Computed values

crystal & space group & system & method & result & experimental value \\
\hline
monoclinic CuYS$_2$ & #12 & - & optB86b-vdW & calculated E$_g$^dir 1.552 eV & - \\
triclinic C$_6$H$_6$N$_2$O$_2$Te & #2 & -2% equibiaxial strain in (001) & DD-r2SCANH & calculated E$_g$^dir 4.142 eV & - \\
tetragonal magnesium metatitanate (MgTiO$_3$) & #99 & - & PBE0 & calculated E$_g$^dir 5.747 eV & MgTiO3 (R-3): band gap 3.7 eV (298 K) \\
trigonal Bi$_2$SiN$_2$O$_2$ & #164 & - & HSEsol & calculated E$_g$^dir 2.039 eV; hole eff. mass (directional harmonic avg.) 1.113 m_0; median ħω of optical transitions 5.640 eV & - \\
ZnS & P3m1 & - & mBJ & calculated E$_g$^dir 3.743 eV & ZnS (sphalerite, F-43m): band gap 3.6 eV (at Γ) \\
monoclinic Ge$_2$H$_4$O$_2$SSe & #7 & - & GAM & calculated E$_g$^dir 2.753 eV & - \\
tetragonal C$_{24}$H$_{20}$Si & #114 & - & rVV10 & calculated E$_g$^dir 3.943 eV & - \\
monoclinic yttrium(III) sulfide (Y$_2$S$_3$) & #11 & - & DFT-LDA & calculated E$_g$^dir 1.346 eV & Y2S3 (monoclinic, P21/m): band gap 2.58 eV \\
tetragonal AlYO$_2$S & #99 & -2.4% equibiaxial strain in (001) & PBE0 & calculated E$_g$^dir 5.405 eV; median ħω of optical transitions 10.12 eV & - \\
rhombohedral Bi$_2$S$_2$Te & #160 & - & HSE06+D3(BJ) & calculated E$_g$^dir 0.949 eV & - \\
triclinic AlAsSSe$_3$ & #1 & ε_[010] = -0.8%, uniaxial & r2SCAN meta-GGA & calculated E$_g$^dir 1.427 eV & - \\
monoclinic C$_8$H$_7$SbTe$_2$ & #4 & -1% equibiaxial strain in (001) & r2SCAN+D3(BJ) & calculated E$_g$^dir 0.765 eV & - \\